Computed values

Crystal; Case; Functional; Remark; Result
polar orthorhombic HfO2 (space group Pca2_1) with 6.25% of the cations replaced by Sc and 6.25% by Ta; σ = 0, Hf28Sc2Ta2O64 SQS (one configuration), homogeneous P reversal through Pbcm, O anions traversing the metal planes; HSE06 on r2SCAN+rVV10 geometries; not checked against measurements; polarization switching barrier 190.9 meV per formula unit
N adsorbed on clean Ru(0001), coverage 11.9 nm⁻²; removal of one surface atom as Ru(g), A = 0.76 nm² per surface cell; RPBE//r2SCAN+rVV10; "not checked against measurements; a rebuilt layer, which a real surface needn't reach; an upper bound"; minimum removal energy over the sites sampled, any ligands coming from the surface 7.19 eV
H loss from HN(CH3)2* to give N(CH3)2* and H* on the Si-terminated (210) facet of TiSi (axis convention b < c < a); -; harmonic transition-state theory on r2SCAN+rVV10//rev-vdW-DF2; the same calculation in rev-vdW-DF2 missed its lab check on barriers; "200 °C forward rate constant, log10(k/s⁻¹) 3.0; 300 °C forward rate constant, log10(k/s⁻¹) 4.9; 400 °C forward rate constant, log10(k/s⁻¹) 6.2; common logarithm of the rate constant of the back reaction in s⁻¹ per site, at 300 °C and unit coverages 7.4; log10 γ at 300 °C, γ = reaction probability per gas-surface collision -0.2"
fluorinated monoclinic HfO2(001), with 7.6 bridging F per nm²; recoil ejection of Hf from the surface, kick along the outward normal to the Hf atom, which has 4 Hf-O and 2 Hf-F bonds to the surface and lies 1.13 Å below the highest atom, 1.06 nm² cell at 0 K; r2SCAN molecular dynamics; "not checked against measurements; may be off, as the trajectory didn't conserve energy well; it probably has to squeeze past another atom; from the kinematics of one elastic head-on hit from behind, so not a sputtering threshold"; "lowest helium ion kinetic energy that can impart the threshold recoil 197 eV; lowest neon ion kinetic energy that can impart the threshold recoil 46.3 eV; lowest argon ion kinetic energy that can impart the threshold recoil 28.3 eV; lowest krypton ion kinetic energy that can impart the threshold recoil 19.4 eV; lowest xenon ion kinetic energy that can impart the threshold recoil 17.3 eV; min. e-beam energy for threshold recoil 780 keV"
clean (110) facet of Mo; "reaction MoCl5 → MoCl4* + Cl* at a full inhibitor layer of trimethylamine (bound by NMe3 → C3H8N* + ½ H2; 3.3 per nm²), less one molecule per cell,, slab cell with a surface area of 1.54 nm²"; optB88-vdW//r2SCAN+rVV10; "not checked against measurements; other bonds change too"; adsorbed-product state energy with respect to the isolated reactants -6.57 eV
amorphous oxide with a metal composition of In:Ga:Zn = 2:1:2; "In atom (bonded to 5 O; 3.67 Å from the defect) at an O vacancy (charge +2; the missing O was bonded to 1 In, 1 Ga and 1 Zn; nearest metals Zn at 2.3 Å, Ga at 2.7 Å, In at 3.0 Å, In at 3.1 Å and Ga at 3.4 Å)"; LAK on r2SCAN geometries; "such values missed their lab check, which had only other elements; a learned potential made the glass"; QCC C_Q for In-115 274 MHz
free-standing (111) slab of monoclinic (P21/c) Hf0.5Zr0.5O2 with 5 cation layers; Hf and Zr ordered in alternating planes, 1 × (O → 2 Cl) per face per 49 Å² surface cell; r2SCAN+rVV10; not checked against measurements; "E_surf (mean of both faces, relative to the crystal and free HCl and H2O at 0 K) 1.06 J/m^2; E_form referenced to monoclinic P21/c bulk and free molecular HCl and H2O at 0 K 324.6 meV per cation; substitution energy per O replaced with 2 Cl, relative to the clean slab, with HCl as reactant and H2O as by-product (negative if exothermic) -1.779 eV; absolute vacuum-level difference between the two surfaces 0.01 eV; ionization energy shift with respect to the bare film (referenced to the bulk band edge, average of both faces) 1.04 eV"
gas-phase oxidative addition MoCp(CO)(NO) + CH4 → MoH(CH3)Cp(CO)(NO); -; PBE0-D3(BJ)//ωB97X-D3(BJ) (ωB97X-V for some structures); the same calculation in ωB97M-V missed its lab check on transition metals' reaction enthalpies; 298 K reaction enthalpy -35.8 kJ mol⁻¹
Sc-doped monoclinic HfO2 (P21/c) with Sc on 6.25% of cation sites and charge-compensating vacancies on 1.56% of O sites; lattice-matched to the polar phase's (111) plane under 0% biaxial strain, own minimum-energy orientation, cation disorder from a single Hf30Sc2O63 SQS; HSE06 on r2SCAN+rVV10 geometries; "not checked against measurements; the monoclinic phase is strongly distorted"; theoretical E_gap (counting any defect levels) 5.37 eV
gallium-doped wurtzite Al0.67Sc0.33N (50% of cation sites); fully relaxed, one Ga24Sc16Al8N48 SQS, uniform switching through the layered hexagonal (P6_3/mmc) structure; PBEsol; not checked against measurements; "polarization switching barrier 158.3 meV per formula unit; reaction energy of polarization switching, E_final − E_initial, without dopant rearrangement 0.6 meV per formula unit"
the gas-phase ion-pair formation e⁻ + GeCl2(PH3) → GeCl2⁻ + PH3⁺ + e⁻; -; B2GP-PLYP-D3(BJ)//ωB97X-D3(BJ); not checked against measurements; thermochemical threshold at 0 K 8.71 eV
a-SiCN:H with 39 at.% H (modeled as Si36N22C28H54); one HCl molecule, one cell's bottleneck site, center-to-nearest-atom distance 1.8 Å in the unperturbed glass, closest contact pair H/H at 1.83 Å, evaluated at the saddle point; r2SCAN+rVV10; "the glass is a bond-switching model; for the intact gas, which may also react with the glass; what the saddle joins is unconfirmed; the top is approximate, as no saddle converged"; "harmonic wavenumber ν̃ of the highest-frequency guest mode in a rigid glass matrix 2680 1/cm; 2nd highest harmonic eigenfrequency of the guest with the glass immobilised 420 1/cm; 3rd largest harmonic wavenumber of the guest species with the host immobilized 350 1/cm; 4th highest harmonic vibrational wavenumber of the guest in the rigid glass 150 1/cm; 5th highest harmonic vibrational wavenumber of the guest in the rigid glass 80 1/cm"